DFT results

GLLB-SC run on Pd1 S1 Si1 (Pca21, No. 29) finished: average electron effective mass = 0.18 mₑ
PBEsol run on PbSiO3 (Amm2) finished: average electron effective mass = 0.22 mₑ
rVV10 run on C2H6N10O2 (P-1), at 1.5 GPa (remark: doubtful: two programs disagree under rVV10) finished: average electron effective mass = 3.25 mₑ
r2SCAN+D3(BJ) run on dimorphite (As4S3) (Pnma), -1% biaxial strain in the (001) plane finished: average electron effective mass = 1.00 mₑ
BEEF-vdW run on Lu2 N3 O1 Ta1 (Immm, No. 71) finished: average electron effective mass = 0.24 mₑ
r2SCAN+rVV10 run on Al3 In1 S1 Te5 (Cm, No. 8), under an applied pressure of 1.5 GPa (remark: doubtful) finished: average electron effective mass = 0.26 mₑ
HSE06+D3 run on Hg1 I1 In1 Te1 (P3m1, No. 156) finished: average electron effective mass = 0.15 mₑ
rMGGAC run on wurtzite ZnTe (P63mc), +2% uniaxial strain along [11-20] finished: average electron effective mass = 0.24 mₑ; vs measured: unstrained ZnTe (F-43m): electron mass = 0.12 m_e (weighted average over directions)
HSE06 run on cristobalite-type GeO2 (P41212, No. 92) finished: average electron effective mass = 0.45 mₑ
r2SCAN run on In1 N2 Sc1 (P-3m1, No. 164), using the GaScN2 cell parameters finished: average electron effective mass = 0.26 mₑ
PBEsol run on B2 Bi1 O7 Pb1 Sb1 (R3, No. 146), using the BaBiSbB2O7 cell parameters finished: average electron effective mass = 0.59 mₑ
vdW-DF2 run on Zn5S3Se2 (R3m), -2.25% uniaxial strain along [0001] finished: average electron effective mass = 0.12 mₑ
mTASK run on wurtzite CdTe (P63mc) finished: average electron effective mass = 0.13 mₑ; vs measured: CdTe (F-43m): electron mass = 0.11 m_e (density-of-states)
PBEsol run on Al1 B6 N7 (R3, No. 146) finished: average electron effective mass = 0.80 mₑ
r2SCAN run on Mg1 O5 V2 (Cmcm, No. 63), uniaxially strained by -1.2% along [001] finished: average electron effective mass = 2.77 mₑ
r2SCAN+D3(BJ) run on C5H4N2O2 (P21/m, No. 11), under an applied pressure of 3 GPa (remark: doubtful) finished: average electron effective mass = 2.85 mₑ
r2SCAN run on Cd2 Mg2 S7 Zn3 (Cm, No. 8) finished: average electron effective mass = 0.22 mₑ
BEEF-vdW run on Pb2 S5 Zn3 (R3m, No. 160), under an applied pressure of 3 GPa finished: average electron effective mass = 0.85 mₑ
vdW-DF-C09 run on Hg1 Mg2 Se1 Te3 Zn1 (P1, No. 1) finished: average electron effective mass = 0.10 mₑ
TPSS run on Li14P2N6O3 (P-3) finished: average electron effective mass = 0.63 mₑ
r2SCAN+D3(BJ) run on α-N (Pa-3, No. 205), [001], [110] shear strain component = +1.5% finished: average electron effective mass = 1.76 mₑ
PBEsol run on palmierite-type Sr3V2O8 finished: average electron effective mass = 1.99 mₑ
vdW-DF-C09 run on PbAg2GeO4 (I222), at 8 GPa finished: average electron effective mass = 0.70 mₑ
HSE06+D3 run on C18H4F4N4S4 (P-1), at 2 GPa finished: average electron effective mass = 0.98 mₑ
MVS run on I2 Sr2 Te1 (P-3m1, No. 164) finished: average electron effective mass = 0.51 mₑ
GLLB-SC run on W2Mo2SeTe7 (P3m1), +2% uniaxial strain along [1-100] finished: average electron effective mass = 0.68 mₑ
r2SCAN run on La1 O4 Ta1 (I41/a, No. 88), under an applied pressure of 10 GPa finished: average electron effective mass = 1.87 mₑ
mBJ run on Ba4 Li1 Nb3 O12 (Im-3m, No. 229) finished: average electron effective mass = 1.10 mₑ
r2SCAN run on Gd1 H1 O1 (R-3m, No. 166) finished: average electron effective mass = 0.71 mₑ
MS-PBEl run on Co2 Ge1 Nb2 Si1 (P-4m2, No. 115), +2.4% uniaxial deformation along [001], cell otherwise fixed (remark: doubtful) finished: average electron effective mass = 0.23 mₑ
HISS run on ZnCoC4N4Se4 (I-4) finished: average electron effective mass = 1.41 mₑ
r2SCAN run on Al1 In4 P4 Sb1 (Imm2, No. 44) finished: average electron effective mass = 0.09 mₑ